Simulation summary

r2SCAN meta-GGA predicts that Li<sub>3</sub>Cd<sub>2</sub>PtO<sub>6</sub> (space group No. 12) has a saturation magnetization of 0.088 T and a spin polarisation at the Fermi level of -89 %.
r2SCAN+U predicts that CoTi(PO4)2 (space group P1) has a saturation magnetization of 0.080 T.
r2SCAN meta-GGA predicts that AgPt2F11 (space group I4/mcm) has a saturation magnetization of 0.11 T and a spin polarisation at the Fermi level of -100 %.
r2SCAN meta-GGA gives Eu2MgNbO6 (space group P21/c) a saturation magnetization of 1.23 T and a spin polarisation at the Fermi level of 100 %.